Simulation summary

We ran DFT (r2SCAN) on rhombohedral AgZnF6 [No. 148] and found that its rms displacement along one axis at 298 K (Ag) is 0.087 Å, its rms displacement along one axis at 298 K (Zn) is 0.098 Å and its rms displacement along one axis at 298 K (F) is 0.126 Å.